Simulation summary

[r2SCAN] Be17Ta2 [R-3m], neutral B interstitial, 38-atom cell: DOS near E_F (about ±0.4 eV) = 0.162 states/eV per atom
[r2SCAN] Fe₃Pt₄Ni₄ [Immm, orthorhombic]: E_f = -0.2 eV atom⁻¹
[HSE06] Ca₆S₅ [C2/m, monoclinic]: theoretical smallest direct gap = 1.024 eV
[vdW-DF-cx] FePtNi [C2, monoclinic], (100) surface, 8.5 Å film (remark: doubtful: it includes the strain energy of another functional's geometry): γ_surf = 2.4 J/m^2
[r2SCAN] Hf₂N (dihafnium nitride) [Pnnm, orthorhombic], (010) surface, 10.9 Å film: γ_surf = 2.7 J/m^2
[rev-vdW-DF2] WMoTe₄ [Cmm2, orthorhombic], 2D sheet, 3 layers: E_vac − E_VBM = 4.8 eV
[HSE06+D3] C₃N₂H₄I [C2/m, monoclinic], 2D sheet, 1 layer: E_vac − E_VBM = 6.2 eV
[HSE06] NiMoO₄ (nickel molybdate) [Cmcm, orthorhombic], (110) surface, 4.7 Å film: average nearest-neighbour interatomic distance = 1.809 Å, geometric slab thickness excluding atomic radii = 2.319 Å, separation of the closest pair of atoms = 1.752 Å